First-principles data

[r²SCAN+rVV10] aniline adsorbed on amorphous Si3N4 with 4.3 NH2 and 4.3 NH per nm², coverage 0.86 per nm², intact (remark: one small patch, and a learned potential made the glass; the surface is metastable, as it has a lower form): Bader charge on the adsorbate (net, positive for electron loss) = -0.02 e, ΔE_vac on adsorption = 0.49 eV
[HISS] F on O's site in amorphous InGaZnO4 of low density (4.75 g/cm³), at an O site originally bonded to Zn at 1.95 Å, Zn at 2.00 Å, Zn at 2.05 Å, In at 2.06 Å (remark: a learned potential made the glass; not checked against measurements; one site in one model): energy change on filling the oxygen vacancy from ½F2 (charge 0 before and +1 after, Fermi level at the conduction band edge, negative if favourable) = -4.46 eV, energy change on filling the oxygen vacancy from ½F2 (charge +2 before and +1 after, Fermi level at the conduction band edge, negative if favourable) = -5.45 eV
[HSE06-D3(BJ)//r²SCAN+rVV10 with a ωB97M-V cluster correction] (0001) face of 4H-SiC with a single hydrogen atom on every outermost silicon, reaction Si-H* + Ru(EtCp)2 → Si-Ru(EtCp)* + EtCpH (Ru(EtCp)2 = bis(ethylcyclopentadienyl)ruthenium), in-plane cell area 0.98 nm² (remark: not checked against measurements; on the hexagonally stacked one of this polytype's two terraces; the gaseous product is hardly bound there): energy of the adsorbed products relative to the separated reactants = 3.09 eV
[scalar-relativistic PBE0] single gas-phase pair of neutral Sn and Ta atoms, lowest electronic state found, head-on collision, vs. center-of-mass energy (remark: not checked against measurements): classical turning point at 300 eV = 0.982 Å, classical turning point at 1000 eV = 0.737 Å, classical turning point at 3000 eV = 0.543 Å
[DFT-r2SCAN] amorphous multicomponent oxide with In, Ga and Zn cations in a mole ratio of 2:2:1, O atom (bonded to 2 In and 1 Ga; 3.55 Å from the defect) at interstitial H (charge +1; as a hydroxyl; nearest metals Ga at 2.5 Å, Ga at 2.5 Å, In at 2.6 Å, Ga at 2.7 Å and In at 3.1 Å) (remark: such values missed their lab check; a learned potential made the glass): C_Q (e²qQ/h) of ¹⁷O = 5.91 MHz, η_Q = 0.39
[DFT (LDA)] monoclinic (P21/c) ZrO2 with Al on 6.25% of the cation sites, Ge on 3.12% of the cation sites and compensating vacancies on 1.56% of the O sites, stress-free, one quasi-random Zr29Al2GeO63 cell (remark: not checked against measurements): shortest edge length of the pseudo-cubic unit cell = 5.057 Å, intermediate pseudocubic lattice parameter = 5.118 Å, maximum pseudocubic lattice parameter = 5.262 Å
[DFT-r2SCAN] amorphous In-Ga-Zn oxide (In:Ga:Zn = 1:3:6), Zn atom (bonded to 4 O at 1.93 to 2.08 Å), defect-free, quenched sample 4 (remark: such values missed their lab check; a learned potential made the glass): C_Q(⁶⁷Zn) = 18.8 MHz, η_Q = 0.15
[PBE0-D3(BJ)//ωB97X-D3(BJ)] F atom loss from gaseous C2F3Cl to form CF2CCl, parent molecule: chlorotrifluoroethylene (remark: not checked against measurements): bond dissociation energy (BDE) at 0 K = 4.95 eV
[transition-state theory on RPBE with r²SCAN+rVV10's prefactor] a single Ru adatom on Cu(100) (remark: the same calculation in r2SCAN+rVV10 missed its lab check on barriers; the prefactor is assumed, and may be tenfold off): rate constant k_ex(25 °C) per path for exchange with a surface atom = 250 s⁻¹, rate constant k_ex(100 °C) per path for exchange with a surface atom = 28000 s⁻¹, rate constant k_ex(250 °C) per path for exchange with a surface atom = 6.1e+06 s⁻¹, rate constant k_ex(400 °C) per path for exchange with a surface atom = 1.2e+08 s⁻¹
[RPBE] Al5W [P6322], Cl_i (remark: not checked against measurements; may not be converged with the cell's size): formation energy above that of the most favorable Cl site, at the Al-rich extreme where the formation energy of a native defect falls to zero = 2.02 eV, formation energy above that of the most favorable Cl site, at the W-rich extreme where the formation energy of a native defect falls to zero = 1.34 eV, E_f − E_f,min for Cl sites at mid-range chemical potentials = 1.10 eV
[optB88-vdW//rev-vdW-DF2] HCHO adsorbed on Rh(211) (remark: the same calculation in rev-vdW-DF2 missed its lab check on binding energies): harmonic-oscillator adsorption free energy at 10 Pa, 200 °C = -0.20 eV, harmonic-oscillator adsorption free energy at 10 Pa, 300 °C = 0.05 eV, harmonic-oscillator adsorption free energy at 10 Pa, 400 °C = 0.29 eV
[B3LYP-D4/C-PCM with no outer waters] aqueous [Cr(C6H5O7)(H2O)3], octahedral, quartet, ligand bound by 1 alcohol O and 2 carboxyl O, protonated at carboxyl O; ligand, in any protonation state: citrate: largest harmonic vibrational wave number ν̃ = 3809 1/cm
[DFT-r2SCAN] wurtzite AlN with In on 16.7% of the cation sites, (0001) film at -1% biaxial strain, one quasi-random Al40In8N48 cell (remark: not checked against measurements): static dielectric constant perpendicular to c at fixed strain = 8.25, ε_zz (static, z ∥ c) at constant strain = 9.64
[r²SCAN+rVV10] free-standing (101) slab of polar orthorhombic (Pca21) ZrO2 with 8 cation layers, top and bottom surfaces each with 1 adsorbed NH3 per 37 Å² cell, polar direction c (remark: not checked against measurements; it may have no barrier to the lower form; only metastable): cation sublattice layer spacing L7–L8 (L1 at the positive face of the polarization P) = 1.674 Å
[DD-RSH-CAM] B3 aluminium arsenide, Sn_As (remark: this method missed its lab check on levels): ZPL position for electron capture by a center of charge 0 = 1.30 eV, d_FC (electron capture, initial charge state 0) = 0.34 eV, mean phonon energy of the q → q − 1 electron-capture transition with q = 0 = 39 meV, lower bound to the Huang-Rhys S factor for electron capture at a centre in charge state 0 = 8.8, classical NMP barrier (e⁻ capture, initial charge state 0) = 0.66 eV, E_em (radiative e⁻ capture, initial charge 0) = 0.96 eV
[r²SCAN+rVV10] amorphous Al2O3 network, reaction Al-O + NH3 → Al-NH2 + H-O of one molecule with one Al-O bond, post-reaction structure, one 1.88 Å bond selected for a low transition state, 5 O on the attacked Al, 3 Al on the leaving O, angles to that bond at O of 94° and 131° (remark: a learned potential made the glass; other bonds change too; the attacked bond doesn't fully break): separation between the Al under attack and the departing O = 2.36 Å, Al···N separation of the attacked centre and the guest molecule's N = 1.99 Å, distance between the attacking molecule's nitrogen and the transferring hydrogen = 2.49 Å, d(O_leaving–H_transferred) = 0.98 Å
[rev-vdW-DF2] CHNH on Mo(321): shortest interfacial C–Mo bond, adsorbate C to surface Mo = 2.16 Å, shortest interfacial N–Mo bond, adsorbate N to surface Mo = 2.17 Å, C–H bond distance in the adsorbate = 1.10 Å, C–N bond distance in the adsorbate = 1.42 Å, N–H bond distance in the adsorbate = 1.03 Å
[HSE06-D3(BJ)//r²SCAN+rVV10 with a ωB97M-V cluster correction] hydroxylated α-cristobalite SiO2(101) (4.9 OH/nm², single silanols), etch step (*NH)(*O)2SiF + HF(g) + H2O(g) → (*NH)(*O)SiF2 + *OH + H2O(g) (HF breaking the Si-O back bond, with H2O as the proton's relay; NH in place of one of the site's O neighbours), A_cell = 1.63 nm² (remark: r2SCAN+rVV10 missed its lab check on barriers; a better way to the gas may need less): ΔE_overall (maximum of later-state minus earlier-state energy, incl. desorption) = 1.35 eV
[DFT-HSE06] cubic yttrium sesquioxide, (V_O + N_O) complex, most favourable atomic arrangement for each defect charge (remark: its two charges lie on unlike sites or axes; not checked against measurements): transition level ε(1+/0) measured from the VBM = 3.52 eV, pressure coefficient of ε(+1/0) − E_V = -4 meV/GPa, pressure coefficient of E_C − ε(+1/0) = 33 meV/GPa
[ωB97X-D3(BJ)] gaseous GeMe3Br⁺, doublet, cation of: bromotrimethylgermane: energy of zero-point vibrations = 2.967 eV
[ωB97M-V/SMD//B3LYP-D4] the intermediate in the aqueous cleavage of the Si-N bond of Si(OH)-NH at a corner of the cage Si4(NH)6, whose other corners bear H (a cluster model of silicon nitride) by H3PO4, 3 further explicit waters, etchant at 1 mol/L, associative path; at this point: adduct: Wiberg bond index of the Si–N bond to the leaving group = 0.33, charge of the central Si in Knizia's intrinsic atomic orbital scheme = 1.76 e, leaving N atom charge (IAO) = -0.96 e
[transition-state theory on HSE06-D3(BJ)//r²SCAN+rVV10] a-HfO2 with an OH site density of 6.7 sites/nm², reaction O-H* + Hf(MeCp)2Me(OMe) → O-Hf(MeCp)2Me* + MeOH (Hf(MeCp)2Me(OMe) = methoxo(methyl)bis(methylcyclopentadienyl)hafnium) at a full inhibitor layer of bis(dimethylamino)dimethylsilane (bound by SiMe2(NMe2)2 + H* → SiC4H12N* + C2H7N; 1.7 per nm²), less one molecule per cell,, surface cell area 1.19 nm², p = 10 Pa (remark: not checked against measurements; a spectator ligand has slipped on or left its metal; one patch of a glass that a learned potential made; with estimated vibrations): log10 of the reverse rate constant in s⁻¹ at 250 °C = 9.1
[r²SCAN+rVV10 with PBEsol's Born charges and ε∞] rutile-structured TiO2 with Ti-site Zr substitution (1 in 8 f.u.), (001) film at +2% biaxial strain, space group C2, the ideal rutile cell's axes a ≤ b, single domain at 0 K and fixed strain (remark: this method missed its lab check; functionals disagree on how polar it is; the cell is polar, so this may be a frozen ferroelectric's response; undoped rutile TiO2 comes out much too soft): large-signal out-of-plane permittivity over ±1 MV/cm = 178, out-of-plane induced polarization at 1 MV/cm = 15.69 μC cm⁻², electrostatic energy density stored at 1 MV/cm along the film normal = 7.71 J/cm³
[DFT-PBEsol] polar orthorhombic (Pca21) HfO2 with Ba on 3.12% of the cation sites and compensating vacancies on 1.56% of the O sites, (001) film at +2% biaxial strain, one quasi-random Hf31BaO63 cell (remark: not checked against measurements): lattice constant a = 5.354 Å, b lattice parameter = 5.121 Å, c lattice parameter = 5.011 Å
[RPBE//rev-vdW-DF2] surface step Al(CH3)3* + TiI4* → Al(CH3)3I* + TiI3* on the aluminum-terminated (110) face of Al3Ti (remark: this method puts whole depositions too far uphill): ΔE_rxn (species adsorbed separately) = -0.08 eV
[DFT-PBEsol] rutile germanium(IV) oxide [P42/mnm]: nearest-neighbor Ge–O distance (4 O atoms) = 1.90 Å, Ge–O stretching force constant for the 4 nearest O neighbors = 8.0 eV/Å², 5th to 6th shortest Ge–O interatomic distance = 1.93 Å, bond-stretching force constant k between Ge and its 5th through 6th closest O atoms = 5.4 eV/Å²
[harmonic transition-state theory on r²SCAN+rVV10//rev-vdW-DF2] reaction Ni(PF3)* → Ni* + PF3* on Al/Ni-terminated NiAl(110) (remark: the same calculation in rev-vdW-DF2 missed its lab check on barriers; an earlier saddle may be higher; the saddle is mainly another motion than the bond's breaking): log10 of the forward rate coefficient in s⁻¹ at 200 °C = 4.8, log10 of the forward rate coefficient in s⁻¹ at 300 °C = 6.1, log10 of the forward rate coefficient in s⁻¹ at 400 °C = 7.0, log₁₀(k_−1/s⁻¹), reverse step, per site with θ = 1 for each reacting adsorbate, T = 300 °C = 9.1
[r²SCAN + spin-orbit coupling] AgBi6S9 [C2/m], DFT-r2SCAN optimised structure, b_0 < a_0 < c_0 (remark: without dispersion, so weakly bound layers or chains may lie too far apart): ratio λ/⟨σ⟩ of mean free path to direction-averaged conductivity (constant λ) = 84.9 ×10⁻¹⁶ Ω m²
[DFT-r2SCAN] ZrO2:Ga (6.25 cat%) in the monoclinic P21/c phase with compensating V_O on 1.56% of sites, 0 GPa, Zr30Ga2O63 quasirandom supercell, single configuration (remark: not checked against measurements): mean electronic dielectric constant = 4.77
[r²SCAN+rVV10] a 4-layer stack of InSe in AbbA BccB AbbA BccB stacking, sites lettered from the bottom, anions in capitals, doped by two symmetric gates, carriers at 300 K, atoms held fixed (remark: not checked against measurements): carrier fraction in layer 1 (counted from the bottom) at 0.3×10¹³ cm⁻² electron doping = 0.20, carrier fraction in layer 2 (counted from the bottom) at 0.3×10¹³ cm⁻² electron doping = 0.31, carrier fraction in layer 3 (counted from the bottom) at 0.3×10¹³ cm⁻² electron doping = 0.29, carrier fraction in layer 4 (counted from the bottom) at 0.3×10¹³ cm⁻² electron doping = 0.20, carrier fraction in layer 1 (counted from the bottom) at 1×10¹³ cm⁻² electron doping = 0.21, carrier fraction in layer 2 (counted from the bottom) at 1×10¹³ cm⁻² electron doping = 0.29
[RPBE] the asymmetric 21.8° grain boundary (1 -5 3)/(1 -17 5) (Σ21) in CsCl-type RuAl (remark: not checked against measurements; a lower structure may exist): interfacial energy of the grain boundary = 1.53 J/m²
[r²SCAN+rVV10] clean TiN(100), N,N-dimethylaniline adsorbed, in-plane cell area 1.16 nm² (remark: not checked against measurements): E_ads of the molecule (negative = bound) = -1.44 eV